{"compound": "breithauptite (NiSb)", "method": "MACE-MPA-0 (machine-learned potential)", "E_f [eV atom⁻¹]": -0.3, "experiment": "formation enthalpy = -66.2 kJ/mol (γ)"}
{"compound": "WTaNb2C4", "space_group": "P4/mmm", "method": "DFT-r2SCAN", "E_f [eV atom⁻¹]": -0.5}
{"compound": "SbAuPdSn", "space_group": "No. 156", "method": "SevenNet-l3i5 (machine-learned potential)", "E_f [eV atom⁻¹]": -0.3}
{"compound": "ordered Sc0.5In0.5N", "space_group": "No. 166", "method": "PET-OMat-S (machine-learned potential)", "E_f [eV atom⁻¹]": -0.8}
{"compound": "CaAl6", "space_group": "No. 221", "method": "DFT-PBEsol", "E_f [eV atom⁻¹]": 0.5}
{"compound": "A15 V3Ge", "space_group": "No. 223", "method": "DFT-PBEsol", "E_f [eV atom⁻¹]": -0.4, "experiment": "formation enthalpy = -141.2 kJ/mol (cubic, 298 K)"}
{"compound": "MoAl2", "space_group": "P6/mmm", "method": "DFT-r2SCAN", "E_f [eV atom⁻¹]": -0.2}
{"compound": "Ag3OI", "space_group": "Pm-3m", "method": "DFT-PBEsol", "E_f [eV atom⁻¹]": -0.1}
{"compound": "IrCuAl2", "space_group": "No. 123", "method": "DFT-PBEsol", "E_f [eV atom⁻¹]": -0.6}
{"compound": "TiCuIrAl", "space_group": "F-43m", "method": "DFT (LDA)", "E_f [eV atom⁻¹]": -0.7}
{"compound": "Sr4TeO3", "space_group": "No. 221", "method": "DFT-PBE", "E_f [eV atom⁻¹]": -1.9}
{"compound": "Cs2SnBr4Cl2", "space_group": "I4/mmm", "method": "PET-OMat-S (machine-learned potential)", "E_f [eV atom⁻¹]": -1.5}